Computed values

α-Al2O3 in R-3c, Hf on Al's site next to Hf on Al's site, charge +1, spin 1/2, about D3 symmetry, nucleus: O with 4 Al at 1.81 to 1.98 Å, 4.49 Å from the atom with the most spin, mean of 6 alike | PBEsol on HSE06 geometries | Fermi contact hyperfine coupling a$_{iso}$ of ¹⁷O: -1.42 MHz | anisotropic ¹⁷O hyperfine coupling constant b (A∥ = a + 2b): -0.27 MHz | e²qQ/h for ¹⁷O: 2.40 MHz | spin-up minus spin-down electron count in the atom's Voronoi cell: 0.002 electrons
alpha-quartz SiO$_2$, ($\mathrm{Ga_{Si}}$–$\mathrm{Ge_{Si}}$) defect complex, charge +1, spin 1, about C1 symmetry, nucleus: O with 2 Si at 1.59 to 1.64 Å, 4.09 Å from the atom with the most spin | r2SCAN on HSE06 geometries (remark: in a test radical the isotropic part was over 25% off the all-electron value) | Fermi contact hyperfine coupling a$_{iso}$ of ¹⁷O: -8.07 MHz | anisotropic ¹⁷O hyperfine coupling constant b (A∥ = a + 2b): -9.63 MHz
baddeleyite (ZrO$_2$), ($\mathrm{Si_{Zr}}$–$\mathrm{Ta_{Zr}}$) defect complex, charge 0, spin 1/2, about C1 symmetry, nucleus: O with 3 Zr at 2.07 to 2.17 Å, 2.8 Å from the atom with the most spin | DD-PBE0 on HSE06 geometries (remark: this charge is never the stable one) | Fermi contact hyperfine coupling a$_{iso}$ of ¹⁷O: -26.8 MHz | anisotropic ¹⁷O hyperfine coupling constant b (A∥ = a + 2b): -2.69 MHz | e²qQ/h for ¹⁷O: -0.88 MHz | spin-up minus spin-down electron count in the atom's Voronoi cell: 0.034 electrons
HfO2 in Pca21, Sc on Hf's site next to Ta on Hf's site, charge -1, spin 1/2, about C1 symmetry, nucleus: O with 1 Ta at 2.13 Å and 3 Hf at 2.13 to 2.24 Å, 2.13 Å from the atom with the most spin | r2SCAN on HSE06 geometries (remark: the electron may be partly the host's own; in a test radical the isotropic part was over 25% off the all-electron value) | Fermi contact hyperfine coupling a$_{iso}$ of ¹⁷O: -2.88 MHz | anisotropic ¹⁷O hyperfine coupling constant b (A∥ = a + 2b): -3.40 MHz
HfSiO4 in I41/amd, Fe on Hf's site, charge -1, spin 5/2, about D2d symmetry, nucleus: O with 1 Si at 1.63 Å and 2 Hf at 2.12 to 2.27 Å, 4.49 Å from the atom with the most spin, mean of 4 alike | DD-PBE0 on HSE06 geometries | Fermi contact hyperfine coupling a$_{iso}$ of ¹⁷O: -0.41 MHz | anisotropic ¹⁷O hyperfine coupling constant b (A∥ = a + 2b): -0.24 MHz | e²qQ/h for ¹⁷O: -2.93 MHz | spin-up minus spin-down electron count in the atom's Voronoi cell: 0.004 electrons
hexagonal La2O3 in P-3m1, N on O's site next to Si on La's site, charge +3, spin 1/2, on the O site with 4 La at a mean 2.39 Å, about C1 symmetry, nucleus: O with 5 La at 2.41 to 2.99 Å, 3.13 Å from the atom with the most spin | r2SCAN on HSE06 geometries (remark: in a test radical the isotropic part was over 25% off the all-electron value) | Fermi contact hyperfine coupling a$_{iso}$ of ¹⁷O: -8.16 MHz | anisotropic ¹⁷O hyperfine coupling constant b (A∥ = a + 2b): -5.26 MHz
tetragonal GeO$_2$, point defect $\mathrm{Ir_{Ge}}$, charge +1, spin 1, about D2h symmetry, nucleus: O with 3 Ge at 1.88 to 1.90 Å, 3.92 Å from the atom with the most spin, mean of 8 alike | r2SCAN on HSE06 geometries (remark: in a test radical the isotropic part was over 25% off the all-electron value) | Fermi contact hyperfine coupling a$_{iso}$ of ¹⁷O: -1.13 MHz | anisotropic ¹⁷O hyperfine coupling constant b (A∥ = a + 2b): -0.71 MHz
β-Ga$_2$O$_3$ in C2/m, #12, ($\mathrm{Li_{Ga}}$–$\mathrm{N_{O}}$) defect complex, charge +1, spin 1, on the Ga site with 4 O at a mean 1.84 Å and the O site with 3 Ga at a mean 1.91 Å, about C1 symmetry, nucleus: O with 3 Ga at 1.84 to 1.92 Å, 2.61 Å from the atom with the most spin | DD-PBE0 on HSE06 geometries | Fermi contact hyperfine coupling a$_{iso}$ of ¹⁷O: -7.98 MHz | anisotropic ¹⁷O hyperfine coupling constant b (A∥ = a + 2b): -2.27 MHz | e²qQ/h for ¹⁷O: 7.07 MHz | spin-up minus spin-down electron count in the atom's Voronoi cell: 0.026 electrons
tetragonal SrTiO3 in I4/mcm, Tc on Ti's site, charge -1, spin 1, about C2h symmetry, nucleus: O with 1 Ti at 1.87 Å, 1 Tc at 2.01 Å and 2 Sr at 2.70 to 2.71 Å, 2.01 Å from the atom with the most spin, mean of 2 alike | PBEsol on HSE06 geometries (remark: some of the distortion may be the host's own) | Fermi contact hyperfine coupling a$_{iso}$ of ¹⁷O: 1.05 MHz | anisotropic ¹⁷O hyperfine coupling constant b (A∥ = a + 2b): 1.79 MHz | e²qQ/h for ¹⁷O: -1.85 MHz | spin-up minus spin-down electron count in the atom's Voronoi cell: 0.052 electrons
HfZrO4 in Pc, Al on Zr's site next to interstitial H, polar orthorhombic phase, Hf and Zr in alternate (001) planes, charge +1, spin 1/2, about C1 symmetry, nucleus: O with 2 Zr at 2.09 to 2.21 Å, 1 Hf at 2.19 Å and 1 O at 2.28 Å, 2.28 Å from the atom with the most spin | HSE06 hybrid DFT (remark: a lower, rearranged state exists) | Fermi contact hyperfine coupling a$_{iso}$ of ¹⁷O: -55.3 MHz | anisotropic ¹⁷O hyperfine coupling constant b (A∥ = a + 2b): -55.0 MHz | e²qQ/h for ¹⁷O: -4.49 MHz | η: 0.17 | spin-up minus spin-down electron count in the atom's Voronoi cell: 0.335 electrons | net s-electron spin within the atom's projector augmented-wave sphere: 0.009 electrons
C-type Y$_2$O$_3$, ($\mathrm{O_{i}}$–$\mathrm{O_{i}}$) defect complex, charge -1, spin 1/2, about C1 symmetry, nucleus: O with 1 O at 2.22 Å and 4 Y at 2.26 to 2.36 Å, 2.22 Å from the atom with the most spin | DD-PBE0 on HSE06 geometries (remark: this charge is never the stable one) | Fermi contact hyperfine coupling a$_{iso}$ of ¹⁷O: -72.4 MHz | anisotropic ¹⁷O hyperfine coupling constant b (A∥ = a + 2b): -59.7 MHz | e²qQ/h for ¹⁷O: -5.92 MHz | spin-up minus spin-down electron count in the atom's Voronoi cell: 0.369 electrons
ZrSiO4 in I41/amd, La on Zr's site next to interstitial H, charge +2, spin 1, about C1 symmetry, nucleus: O with 1 Si at 1.60 Å, 1 Zr at 2.17 Å and 1 La at 2.41 Å, 2.33 Å from the atom with the most spin | r2SCAN on HSE06 geometries (remark: the defect's images may have set the spin's place; in a test radical the isotropic part was over 25% off the all-electron value) | Fermi contact hyperfine coupling a$_{iso}$ of ¹⁷O: -10.2 MHz | anisotropic ¹⁷O hyperfine coupling constant b (A∥ = a + 2b): -16.0 MHz
wurtzite ZnO, ($\mathrm{Ag_{Zn}}$–$\mathrm{Ga_{Zn}}$) defect complex, charge +1, spin 1/2, about C1 symmetry, nucleus: O with 3 Zn at 1.93 to 1.99 Å and 1 Ag at 2.08 Å, 2.08 Å from the atom with the most spin | PBEsol on HSE06 geometries | Fermi contact hyperfine coupling a$_{iso}$ of ¹⁷O: -10.3 MHz | anisotropic ¹⁷O hyperfine coupling constant b (A∥ = a + 2b): -21.1 MHz | e²qQ/h for ¹⁷O: -1.59 MHz | spin-up minus spin-down electron count in the atom's Voronoi cell: 0.133 electrons
rocksalt MgO, ($\mathrm{Li_{Mg}}$–$\mathrm{N_{O}}$) defect complex, charge -1, spin 1/2, about C4v symmetry, nucleus: O with 6 Mg at 2.09 to 2.15 Å, 2.97 Å from the atom with the most spin, mean of 4 alike | PBEsol on HSE06 geometries | Fermi contact hyperfine coupling a$_{iso}$ of ¹⁷O: -3.36 MHz | anisotropic ¹⁷O hyperfine coupling constant b (A∥ = a + 2b): -3.91 MHz | e²qQ/h for ¹⁷O: -0.13 MHz | spin-up minus spin-down electron count in the atom's Voronoi cell: 0.022 electrons
rutile SnO$_2$ in P4$_2$/mnm, #136, ($\mathrm{Ga_{Sn}}$–$\mathrm{In_{Sn}}$) defect complex, charge -1, spin 1/2, about Cs symmetry, nucleus: O with 1 Ga at 2.13 Å, 1 Sn at 2.16 Å and 1 In at 2.28 Å, with the most spin | HSE06 hybrid DFT | Fermi contact hyperfine coupling a$_{iso}$ of ¹⁷O: -51.0 MHz | anisotropic ¹⁷O hyperfine coupling constant b (A∥ = a + 2b): -133 MHz | e²qQ/h for ¹⁷O: -13.8 MHz | η: 0.25 | spin-up minus spin-down electron count in the atom's Voronoi cell: 0.917 electrons | net s-electron spin within the atom's projector augmented-wave sphere: 0.013 electrons
rutile (TiO$_2$), ($\mathrm{F_{O}}$–$\mathrm{Mg_{Ti}}$) defect complex, charge 0, spin 1/2, about C1 symmetry, nucleus: O with 3 Ti at 1.93 to 2.06 Å, 2.69 Å from the atom with the most spin, mean of 2 alike | DD-PBE0 on HSE06 geometries (remark: this charge is never the stable one) | Fermi contact hyperfine coupling a$_{iso}$ of ¹⁷O: -7.63 MHz | anisotropic ¹⁷O hyperfine coupling constant b (A∥ = a + 2b): -7.67 MHz | e²qQ/h for ¹⁷O: 1.61 MHz | spin-up minus spin-down electron count in the atom's Voronoi cell: 0.045 electrons